Computed values

pseudomorphic Cu on bare TiC(100) (1 monolayer) was studied in r²SCAN+rVV10, where its work function Φ equals 4.57 eV, its shortest interfacial bond length to substrate C equals 1.90 Å, its Bader charge q per atom, first atomic layer equals 0.00 e, its absolute Hirshfeld spin moment per atom of the top layer equals 0.29 μB and its top-layer d-band center, εd − EF equals -2.51 eV.
A surface N atom (bonded to 3 H and Al; donating an H bond to F, donating an H bond to N; 0.1 Å above the adsorbate-free surface's top heavy atom) beside the adsorbed product of the step N-H* + WF6 → N-WF5* + HF on AlN(101̄0) with one NH₂ on each surface Al atom and one H on each surface N atom (coverage 1.08 per nm²) was studied in r²SCAN+rVV10 (remark: the product may have lower forms), where its min. N-H bond distance equals 1.02 Å, its maximum bond distance r_max(N–H) equals 1.06 Å, its N-Al bond distance equals 1.93 Å, its H···F hydrogen-bond length (as donor) equals 1.82 Å and its H···N hydrogen-bond length (as donor) equals 1.80 Å.
Within PBEsol, Ga_C in 4H-silicon carbide (4H polytype, hexagonal (h) C site, charge +1, 2 unpaired electrons) (remark: its small supercell probably lowers the symmetry; from a small supercell, whose images affect the defect strongly) is found to have a nearest-neighbor Ga–Si distance of 2.17 Å, a 2nd to 3rd shortest Ga–Si interatomic distance of 2.22 Å and a 4th shortest Ga–Si interatomic distance of 2.23 Å.
Within r²SCAN on r²SCAN+rVV10 geometries, a C atom (bonded to 3 H and C; one of 5 alike) of intact adsorbed Ta(OEt)5 on SiO₂(101) (α-cristobalite, single SiOH: 4.9 nm⁻²) (coverage 0.61 per nm²) is found to have a Bader effective charge of carbon in the ground state of -0.02 e, a Bader charge of C with the core hole (hole charge included) of -1.10 e, a Bader electrons gained by the adsorbate upon core-hole creation (overestimates the charge transfer) of 0.05 and a spread of initial-state C 1s binding-energy shifts over like sites (maximum minus minimum) of 0.32 eV.
monoclinic (P21/c) ZrO2 (clamped to the polar phase's (101) plane at -1% biaxial strain, in its own lowest orientation) was studied in r2SCAN (remark: not checked against measurements; the monoclinic phase is strongly distorted), where its calculated band gap equals 4.85 eV.
The 13 O atoms (those within 4 Å of the defect) at an O vacancy (charge 0; the missing O was bonded to 1 In, 1 Ga and 2 Zn; nearest metals Ga at 1.7 Å, Zn at 1.8 Å, Zn at 1.9 Å, In at 2.6 Å and Ga at 3.3 Å) in amorphous In-Ga-Zn oxide (In:Ga:Zn = 3:1:2) was studied in r2SCAN (remark: not checked against measurements; a learned potential made the glass), where its average defect-induced change in the initial-state O 1s binding energy of the same atoms equals 0.06 eV.
Within HSE06, Br_O in baddeleyite-type hafnium oxide (in its lowest form at each charge) (remark: not checked against measurements) is found to have a defect level E(+3/+1) − Ev, hydrostatic strain with ΔV/V₀ = -1.5% of 0.872 eV, a defect level E(+3/+1) − Ev, hydrostatic strain with ΔV/V₀ = +1.5% of 0.973 eV, a (+3/+1) charge transition level above the VBM at -2% biaxial strain in the (001) plane of 1.061 eV, a (+3/+1) charge transition level above the VBM at +2% biaxial strain in the (001) plane of 0.865 eV, an ε(+3/+1) − E_VBM under [100] uniaxial stress at -1% strain of 0.909 eV and an ε(+3/+1) − E_VBM under [100] uniaxial stress at +1% strain of 0.932 eV.
an extra Tl atom in organosilicate glass (SiCOH) with two methyl groups to three Si (charge +1, mean over cells' lowest sites) was studied in r2SCAN (remark: this method missed its lab check; the glass is a bond-switching model), where its d_min(Tl–X), X = any neighbouring atom equals 2.76 Å.
Within PBE0-D3(BJ)//ωB97X-D3(BJ), the gas-phase dissociative electron attachment e⁻ + Si(OH)2(OMe) → Si(OH)2 + OCH3⁻ (remark: not checked against measurements) is found to have a thermodynamic threshold energy at 0 K of 1.43 eV.
Within PBEsol + dilute-defect thermodynamics, Os on Al's site in Os2Al3 (I4/mmm) (site of multiplicity 4 and symmetry 4mm) (remark: not checked against measurements; uses lower magnetic states in which it wasn't relaxed) is found to have an apparent defect formation energy at 300 °C, stoichiometric composition of 1.87 eV, an apparent defect formation energy at 300 °C, 0.2 at.% excess Al of 3.23 eV and an apparent defect formation energy at 300 °C, 0.2 at.% excess Os of 0.51 eV.
A Zn atom (bonded to 4 O; to 5 O without the defect; 2.01 Å from the defect) at an O vacancy (charge +2; the missing O was bonded to 1 Ga and 3 Zn; nearest metals Zn at 2.0 Å, Zn at 2.5 Å, Zn at 2.7 Å, Ga at 2.8 Å and Ga at 3.1 Å) in a-InGaZnO (In:Ga:Zn = 1:3:6) was studied in r2SCAN (remark: such values missed their lab check; a learned potential made the glass; includes a lasting rearrangement of the glass), where its ⁶⁷Zn quadrupolar coupling constant C_Q equals -14.0 MHz and its quadrupolar asymmetry parameter ηQ equals 0.15.
A Ga atom (with a share of the trapped electrons; neighbours O at 1.89, 1.91 and 1.94 Å; nearest metal Zn at 2.55 Å; 1.39 Å from the defect) at an O vacancy (charge 0; the missing O was bonded to 2 In, 1 Ga and 1 Zn; nearest metals Ga at 1.4 Å, Zn at 1.6 Å, In at 2.5 Å, In at 2.9 Å and Ga at 3.1 Å) in low-density a-InGaZnO₄ (ρ = 5.53 g/cm³) was studied in r²SCAN ΔSCF (remark: not checked against measurements; a learned potential made the glass), where its gallium 2p core-level binding energy minus its mean value in the film without defects equals -0.28 eV.
Within scalar-relativistic MP2, a free pair of neutral manganese and zinc atoms (lowest electronic state found, relative to the separate atoms) (remark: not checked against measurements) is found to have a V(r = 0.25 Å) of 8035.1 eV, a V(r = 0.3 Å) of 5203.5 eV, a V(r = 0.35 Å) of 3562.5 eV, a V(r = 0.4 Å) of 2498.7 eV, a V(r = 0.45 Å) of 1717.4 eV and a V(r = 0.5 Å) of 1204.8 eV.
Within r²SCAN on r²SCAN+rVV10 geometries, a C atom (bonded to 2 H and 2 C) of intact adsorbed EtCOOH on pristine RuAl (110) facet (coverage 1.00 per nm²) is found to have a Bader effective charge of carbon in the ground state of 0.04 e, a Bader charge of C with the core hole (hole charge included) of -1.06 e and a Bader electrons gained by the adsorbate upon core-hole creation (overestimates the charge transfer) of 0.52.
The (Mg_W–V_W) defect complex in body-centered cubic tungsten (in the lowest form on its migration path) was studied in r2SCAN (remark: the same calculation in PBEsol missed its lab check), where its relaxation volume equals -4.6 Å³.
Within ωB97M-V/SMD//B3LYP-D4, the wet-etch step in which aqueous H₃O⁺ cleaves the Si-Si bond of the Si cluster model Si(OH)₃-SiH₃ by acid hydrolysis (3 further explicit waters, etchant at 1 mol/L, associative path) (remark: this method missed its lab check; the change with temperature is unreliable; probably too high, as the hydronium must stay beside the bond) is found to have a ΔG‡(80 °C, largest rise from reactants or any earlier minimum) of 150.3 kJ mol⁻¹, a log10(k_Eyring/s⁻¹) per bond at 80 °C with 1 mol/L etchant of -9.4, a ΔG‡(160 °C, largest rise from reactants or any earlier minimum) of 166.4 kJ mol⁻¹ and a log10(k_Eyring/s⁻¹) per bond at 160 °C with 1 mol/L etchant of -7.1.